Computed values

- the aqueous cleavage of the Ge-Si bond of GeH2(SiH3)-SiH3 (a cluster model of SiGe) by water, 4 further explicit waters, in pure water, direct path with no adduct: ωB97M-V/SMD//B3LYP-D4 (remark: this method missed its lab check; the change with temperature is unreliable; a structure keeps a stray imaginary mode; ωB97M-V's barriers for Ge and SiGe are far above those from measured etch rates) activation free energy at 80 °C (largest rise from the reactants or any earlier minimum) 204.9 kJ/mol, log10 of the per-bond transition state theory rate in s⁻¹ at 80 °C in pure H2O -17.4, activation free energy at 160 °C (largest rise from the reactants or any earlier minimum) 216.6 kJ/mol, log10 of the per-bond transition state theory rate in s⁻¹ at 160 °C in pure H2O -13.2